Calculated properties

Within r²SCAN+rVV10, free-standing GeO2 in the rutile structure (P42/mnm, (110) slab, thickness = 6 cation layers) (p(2×1), clean surfaces, 2 Sc on Ge sites plus 1 O vacancy per 36 Å², dopants one cation layer below the surface) (remark: not checked against measurements) is found to have a mean doping-induced bond-vector change in cation layer 1 from the dopant-side face of 0.37 Å, a mean doping-induced bond-vector change in cation layer 2 from the dopant-side face of 0.34 Å, a mean doping-induced bond-vector change in cation layer 3 from the dopant-side face of 0.05 Å, a mean doping-induced bond-vector change in cation layer 4 from the dopant-side face of 0.02 Å, a mean doping-induced bond-vector change in cation layer 5 from the dopant-side face of 0.01 Å and a mean doping-induced bond-vector change in cation layer 6 from the dopant-side face of 0.00 Å.
Within r²SCAN+rVV10, a slab model of the orthorhombic Pca21 Hf0.5Zr0.5O2 (001) surface (free-standing, 6 cation layers) (polar axis c, Hf and Zr in alternate planes, 1×2 cell, with 2 × (OH⁻ added on the positive face and H⁺ added on the negative face), doped with 1 La for Hf and 1 F for O per 53 Å² cell, dopants in the outermost cation layer at the polarization's negative face) (remark: not checked against measurements) is found to have an average bond-vector change from doping in cation layer 1, counting from the positively polarized face of 0.00 Å, an average bond-vector change from doping in cation layer 2, counting from the positively polarized face of 0.01 Å, an average bond-vector change from doping in cation layer 3, counting from the positively polarized face of 0.02 Å, an average bond-vector change from doping in cation layer 4, counting from the positively polarized face of 0.05 Å, an average bond-vector change from doping in cation layer 5, counting from the positively polarized face of 0.17 Å and an average bond-vector change from doping in cation layer 6, counting from the positively polarized face of 0.33 Å.